According to LAK with a full core hole on r2SCAN geometries, an O atom (neighbours Ga at 1.97 Å (which has 4 O), Ga at 1.99 Å (4 O), Ga at 2.02 Å (4 O), Zn at 2.20 Å (5 O); 2.43 Å from the defect) at an O vacancy (charge +2; the missing O was bonded to 1 Ga and 2 Zn; nearest metals Zn at 1.9 Å, Ga at 2.1 Å, Zn at 2.6 Å, Zn at 2.8 Å and Zn at 3.3 Å) in amorphous InGaZnO4 (1 eV broadening, energy scale calibrated to ZnO's measured peak) (remark: such values missed their lab check; a learned potential made the glass) has an O K-edge absorption onset at a cross section of 0.25 Mb of 532.37 eV, a center of mass of the O K-edge XAS spectrum between 528 and 548 eV of 538.57 eV, a photon energy of the 1st of 3 absorption maxima at the oxygen K edge of 533.7 eV, an O K-edge absorption peak energy (2nd of 3 peaks) of 539.4 eV and an O K-edge photoabsorption peak location (no. 3 of 3) of 543.5 eV.
According to r2SCAN with a full core hole, an O atom (neighbours Ga at 1.85 Å (which has 4 O), Zn at 1.91 Å (4 O), In at 2.15 Å (6 O)) in amorphous 1:2:1 indium-gallium-zinc oxide (no defects, quench #1, broadening = 1 eV, energy calibrated to expt. ZnO peak) (remark: such values missed their lab check; a learned potential made the glass) has an O K-edge absorption onset at a cross section of 0.25 Mb of 532.45 eV, a center of mass of the O K-edge XAS spectrum between 528 and 548 eV of 538.23 eV, a photon energy of the 1st of 3 absorption maxima at the oxygen K edge of 534.1 eV, an O K-edge absorption peak energy (2nd of 3 peaks) of 536.0 eV and an O K-edge photoabsorption peak location (no. 3 of 3) of 543.4 eV.
At the LAK with a full core hole on r2SCAN geometries level, an O atom (of a hydroxyl; neighbours In at 2.21 Å (which has 6 O), In at 2.25 Å (5 O), In at 2.37 Å (6 O); H at 1.000 Å; 1.0 Å from the defect) at interstitial H (charge +1; as a hydroxyl; nearest metals Zn at 2.3 Å, In at 2.6 Å, In at 2.7 Å, In at 2.8 Å and In at 2.9 Å) in amorphous In-Ga-Zn oxide (In:Ga:Zn = 5:1:3) (1 eV broadening, energy scale calibrated to ZnO's measured peak) (remark: such values missed their lab check; a learned potential made the glass) shows an O K-edge absorption onset at a cross section of 0.25 Mb of 532.92 eV, a center of mass of the O K-edge XAS spectrum between 528 and 548 eV of 539.58 eV, a photon energy of the 1st of 3 absorption maxima at the oxygen K edge of 534.1 eV, an O K-edge absorption peak energy (2nd of 3 peaks) of 536.9 eV and an O K-edge photoabsorption peak location (no. 3 of 3) of 539.6 eV.
According to LAK with a full core hole on r2SCAN geometries, an O atom (of a hydroxyl; neighbours In at 2.10 Å (which has 6 O), In at 2.20 Å (6 O), In at 2.27 Å (6 O); H at 1.037 Å; 1.04 Å from the defect) at interstitial H (charge +1; as a hydroxyl; nearest metals In at 2.5 Å, In at 2.6 Å, In at 2.8 Å, In at 2.9 Å and In at 2.9 Å) in amorphous 10:1:1 indium-gallium-zinc oxide (1 eV broadening, energies calibrated against the measured ZnO peak) (remark: such values missed their lab check; a learned potential made the glass; the structure isn't a minimum in HSE06; includes a lasting rearrangement of the glass) has an O K-edge absorption onset at a cross section of 0.25 Mb of 533.08 eV, a center of mass of the O K-edge XAS spectrum between 528 and 548 eV of 539.82 eV, a photon energy of the 1st of 2 absorption maxima at the oxygen K edge of 534.2 eV and an O K-edge absorption peak energy (2nd of 2 peaks) of 540.6 eV.
At the r2SCAN with half a core hole level, an O atom (neighbours Ga at 1.82 Å (which has 4 O), Ga at 1.84 Å (4 O), Zn at 2.25 Å (5 O), Zn at 2.41 Å (5 O)) in amorphous 1:3:2 indium-gallium-zinc oxide (no defects, quench #2, broadening = 1 eV, energy calibrated to expt. ZnO peak) (remark: such values missed their lab check; a learned potential made the glass) shows an O K-edge absorption onset at a cross section of 0.25 Mb of 532.66 eV, a center of mass of the O K-edge XAS spectrum between 528 and 548 eV of 538.97 eV, a photon energy of the 1st of 3 absorption maxima at the oxygen K edge of 535.9 eV, an O K-edge absorption peak energy (2nd of 3 peaks) of 538.0 eV and an O K-edge photoabsorption peak location (no. 3 of 3) of 546.5 eV.
According to r2SCAN with a full core hole, an O atom (neighbours In at 1.99 Å (which has 4 O), In at 2.05 Å (5 O), In at 2.13 Å (6 O); 2.01 Å from the defect) at an O vacancy (charge +2; the missing O was bonded to 3 In; nearest metals In at 2.2 Å, In at 2.3 Å, In at 2.3 Å, In at 3.6 Å and In at 3.6 Å) in amorphous ternary oxide containing indium and gallium in a mole ratio of 3 to 1 (1 eV broadening, energies calibrated against the measured ZnO peak) (remark: such values missed their lab check; a learned potential made the glass) has an O K-edge absorption onset at a cross section of 0.25 Mb of 531.13 eV, a center of mass of the O K-edge XAS spectrum between 528 and 548 eV of 538.77 eV, a photon energy of the 1st of 3 absorption maxima at the oxygen K edge of 533.5 eV, an O K-edge absorption peak energy (2nd of 3 peaks) of 539.6 eV and an O K-edge photoabsorption peak location (no. 3 of 3) of 545.8 eV.
According to LAK with a full core hole on r2SCAN geometries, an O atom (neighbours Zn at 1.95 Å (which has 5 O), Zn at 2.10 Å (5 O), Zn at 2.11 Å (5 O), In at 2.22 Å (6 O)) in amorphous In-Ga-Zn oxide (In:Ga:Zn = 2:1:2) (defect-free, quenched sample 3, 1 eV broadening, energy scale calibrated to ZnO's measured peak) (remark: such values missed their lab check; a learned potential made the glass) has an O K-edge absorption onset at a cross section of 0.25 Mb of 531.58 eV, a center of mass of the O K-edge XAS spectrum between 528 and 548 eV of 538.39 eV, a photon energy of the 1st of 3 absorption maxima at the oxygen K edge of 533.7 eV, an O K-edge absorption peak energy (2nd of 3 peaks) of 538.0 eV and an O K-edge photoabsorption peak location (no. 3 of 3) of 543.7 eV.
According to r2SCAN with a full core hole, the mean spectrum of 8 random O atoms in amorphous 1:1:2 indium-gallium-zinc oxide (no defects, quench #4, broadening = 1 eV, energy calibrated to expt. ZnO peak) (remark: such values missed their lab check; a learned potential made the glass) has an O K-edge absorption onset at a cross section of 0.25 Mb of 532.17 eV, a center of mass of the O K-edge XAS spectrum between 528 and 548 eV of 538.66 eV and an O K-edge absorption peak energy (single peak) of 534.7 eV.
At the r2SCAN with half a core hole level, the mean spectrum of 8 random O atoms in amorphous In-Ga oxide (In:Ga = 1:1) (defect-free, quenched sample 3, 1 eV broadening, energy scale calibrated to ZnO's measured peak) (remark: such values missed their lab check; a learned potential made the glass) shows an O K-edge absorption onset at a cross section of 0.25 Mb of 531.97 eV, a center of mass of the O K-edge XAS spectrum between 528 and 548 eV of 538.91 eV, a photon energy of the 1st of 4 absorption maxima at the oxygen K edge of 534.8 eV, an O K-edge absorption peak energy (2nd of 4 peaks) of 537.2 eV, an O K-edge photoabsorption peak location (no. 3 of 4) of 539.7 eV and a 4th peak energy in O K-XANES (of 4 peaks) of 546.5 eV.
According to r2SCAN with half a core hole, an O atom (neighbours Ga at 1.82 Å (which has 4 O), Zn at 1.90 Å (4 O), Zn at 1.95 Å (5 O)) in amorphous In-Ga-Zn oxide (In:Ga:Zn = 5:1:6) (defect-free, quenched sample 2, 1 eV broadening, energy scale calibrated to ZnO's measured peak) (remark: such values missed their lab check; a learned potential made the glass) has an O K-edge absorption onset at a cross section of 0.25 Mb of 532.12 eV, a center of mass of the O K-edge XAS spectrum between 528 and 548 eV of 539.01 eV, a photon energy of the 1st of 2 absorption maxima at the oxygen K edge of 534.5 eV and an O K-edge absorption peak energy (2nd of 2 peaks) of 538.4 eV.